Within r2SCAN, N-site As (As_N) in beta-Si3N4 (nitrogen site having 3 silicon neighbours, mean distance 1.74 Å, excess of spin-up over spin-down worth 0 μB at charge 0 and 1 μB at charge -1) (remark: one charge is never the lowest (negative U); from an extrapolated curve; such values missed their lab check) is found to have a Franck–Condon relaxation energy in charge state -1 after a vertical transition from charge state 0 of 1.52 eV and a HR factor, q = -1, starting at the q = 0 geometry of 31.
Within HISS, Hf-site Pd (Pd_Hf) in monoclinic HfO2 [P2_1/c, No. 14] (N↑ − N↓ equivalent to 2 μB at q = +2 and 1 μB at q = +1) (remark: such values missed their lab check) is found to have a Franck–Condon relaxation energy in charge state +2 after a vertical transition from charge state +1 of 1.14 eV, a HR factor, q = +2, starting at the q = +1 geometry of 39, an effective vibrational energy ħΩ of the charge +2 state along the +2/+1 configuration coordinate of 24 meV, a Franck–Condon relaxation energy in charge state +1 after a vertical transition from charge state +2 of 1.09 eV, a HR factor, q = +1, starting at the q = +2 geometry of 35 and an effective vibrational energy ħΩ of the charge +1 state along the +2/+1 configuration coordinate of 25 meV.
Pd on Si's site in α-quartz SiO2 [P3221] (net spin 1 μB at charge -1 and 0 μB at charge -2, in a metastable form at charge -2) was studied in HSE06 (remark: a lower electronic state was found; a lower state was found; such values missed their lab check), where its Franck–Condon relaxation energy in charge state -1 after a vertical transition from charge state -2 equals 1.26 eV and its Franck–Condon relaxation energy in charge state -2 after a vertical transition from charge state -1 equals 1.31 eV.
Within HSE06, C-site B (B_C) in 4H-SiC [P6_3mc, No. 186] (at the k site of C, total magnetic moment 2 μ_B for q = +1 and 1 μ_B for q = 0) (remark: such values missed their lab check) is found to have a Franck–Condon relaxation energy in charge state +1 after a vertical transition from charge state 0 of 0.28 eV, a HR factor, q = +1, starting at the q = 0 geometry of 4.3, an effective vibrational energy ħΩ of the charge +1 state along the +1/0 configuration coordinate of 55 meV, a Franck–Condon relaxation energy in charge state 0 after a vertical transition from charge state +1 of 0.37 eV, a HR factor, q = 0, starting at the q = +1 geometry of 5.0 and an effective vibrational energy ħΩ of the charge 0 state along the +1/0 configuration coordinate of 65 meV.
Within r2SCAN, Co on Ga's site in InGaZnO4 [P2/m] (with its cations ordered, net spin 4 μB at charge 0 and 3 μB at charge -1) (remark: such values missed their lab check) is found to have a Franck–Condon relaxation energy in charge state 0 after a vertical transition from charge state -1 of 0.83 eV, a HR factor, q = 0, starting at the q = -1 geometry of 21, an effective vibrational energy ħΩ of the charge 0 state along the 0/-1 configuration coordinate of 32 meV, a Franck–Condon relaxation energy in charge state -1 after a vertical transition from charge state 0 of 0.82 eV, a HR factor, q = -1, starting at the q = 0 geometry of 21 and an effective vibrational energy ħΩ of the charge -1 state along the 0/-1 configuration coordinate of 31 meV.
Within HSE06, Zn on Si's site next to interstitial Ni in diamond cubic Si [Fd-3m] (net spin 2 μB at charge 0 and 1 μB at charge -1) (remark: the spin is unsure; such values missed their lab check) is found to have a Franck–Condon relaxation energy in charge state 0 after a vertical transition from charge state -1 of 0.11 eV, a HR factor, q = 0, starting at the q = -1 geometry of 6.4, an effective vibrational energy ħΩ of the charge 0 state along the 0/-1 configuration coordinate of 16 meV, a Franck–Condon relaxation energy in charge state -1 after a vertical transition from charge state 0 of 0.10 eV, a HR factor, q = -1, starting at the q = 0 geometry of 5.9 and an effective vibrational energy ħΩ of the charge -1 state along the 0/-1 configuration coordinate of 16 meV.
Interstitial Rh (Rh_i) in wurtzite GaN (total magnetization (μB): 1 for q = 0, 0 for q = -1, metastable minimum for q = 0) was studied in DD-r²SCAN (remark: such values missed their lab check), where its Franck–Condon relaxation energy in charge state 0 after a vertical transition from charge state -1 equals 0.59 eV, its HR factor, q = 0, starting at the q = -1 geometry equals 11, its effective vibrational energy ħΩ of the charge 0 state along the 0/-1 configuration coordinate equals 45 meV, its Franck–Condon relaxation energy in charge state -1 after a vertical transition from charge state 0 equals 0.56 eV, its HR factor, q = -1, starting at the q = 0 geometry equals 11 and its effective vibrational energy ħΩ of the charge -1 state along the 0/-1 configuration coordinate equals 44 meV.
Within DD-r²SCAN, interstitial Au in α-Al2O3 [R-3c] (net spin 1 μB at charge +2 and 0 μB at charge +1) (remark: the same atoms are lower as another defect; it has rearranged away from the named sites; such values missed their lab check) is found to have a Franck–Condon relaxation energy in charge state +2 after a vertical transition from charge state +1 of 1.42 eV, a HR factor, q = +2, starting at the q = +1 geometry of 61, an effective vibrational energy ħΩ of the charge +2 state along the +2/+1 configuration coordinate of 18 meV, a Franck–Condon relaxation energy in charge state +1 after a vertical transition from charge state +2 of 1.77 eV, a HR factor, q = +1, starting at the q = +2 geometry of 80 and an effective vibrational energy ħΩ of the charge +1 state along the +2/+1 configuration coordinate of 18 meV.